1. CsCl2 (C2/m), cell parameters taken from CsBr2: G0W0+BSE binding energy E_b of the lowest-energy direct exciton 3.092 eV, spectral position of the lowest-energy bright exciton 3.901 eV
2. Nb3Ru (Fm-3m): DFT (LDA) DOS near E_F (about ±0.2 eV) 0.553 states/eV per atom, Fermi velocity averaged over the Fermi surface 5.413 10⁵ m/s
3. orthorhombic KCN (Pmmn), under +2.25% shear between [001] and [100]: DFT-r2SCAN low-frequency dielectric constant 4.4 [lab value: unstrained KCN (Fm-3m): static permittivity = 6.15 (298 K, at 2 MHz)]
4. Sc2SnSb (R-3m): r2SCAN+rVV10 E_f -0.82 eV atom⁻¹
5. IrGe2 (Pnnm): DFT-PBEsol (remark: without LO-TO splitting) highest-frequency Γ mode without LO–TO splitting 269 cm^-1
6. K2NaNbSe4 (I-42m): SevenNet-0 (machine-learned potential) bulk modulus B 13 GPa
7. Ti3Se (R-3c): DFT (LDA) volume per atom 17.6 Å^3/atom
8. ZrTaIr6 (P4/mmm): DFT-PBEsol E_f -0.72 eV atom⁻¹
9. ScHfZr2 (Cmmm): optB86b-vdW E_f 0.03 eV atom⁻¹
10. SnMgSe2 (P63mc): sX-LDA computed E_g^dir 1.838 eV
11. LaCu4Pd (F-43m): HISS (remark: without LO-TO splitting) highest-frequency Γ mode without LO–TO splitting 246 cm^-1
12. LuScTe2BrCl (Pmm2), (001) plane strained biaxially by +3%: DFT (LDA) volume per atom 30.5 Å^3/atom
13. RhNiAl2 (Fm-3m): PET-OMAD-S (machine-learned potential) (remark: without LO-TO splitting) highest-frequency Γ mode without LO–TO splitting 330 cm^-1
14. rutile-type IrO2, under +2.25% shear between [100] and [001]: DFT-HSE06 (remark: without LO-TO splitting) highest-frequency Γ mode without LO–TO splitting 770 cm^-1 [lab value: unstrained IrO2 (rutile, P42/mnm): highest zone-centre phonon = 752 cm⁻¹ (A1g, highest of Raman-active modes only, Raman scattering)]
15. HfZrIn (P4/nmm): r2SCAN+SOC E_f -0.20 eV atom⁻¹
16. Mn2CSb (P63/mmc), on the lattice of Nb2CSb: DFT-r2SCAN DOS near E_F (about ±0.2 eV) 0.745 states/eV per atom, degree of spin polarisation around E_F -10.85 %, maximum site-projected spin moment 3.586 μB